1. MoO2Cl2 on B-precovered Mo(110) (23.2 B/nm²), 1.12 nm² surface supercell: r2SCAN+rVV10//rev-vdW-DF2 (remark: the same calculation in rev-vdW-DF2 missed its lab check on clean surfaces; it may split as it lands) change in adsorption energy from the clean surface (positive if weaker) 3.66 eV
2. AlH3(N(CH3)3) adsorbed on Al/Ni-terminated NiAl(110) precovered with 1.8 (Cp) per nm², 1.64 nm² surface supercell: optB88-vdW//rev-vdW-DF2 (remark: the same calculation in rev-vdW-DF2 missed its lab check on clean surfaces; the clean surface's cell may differ in width) change in adsorption energy from the clean surface (positive if weaker) 0.04 eV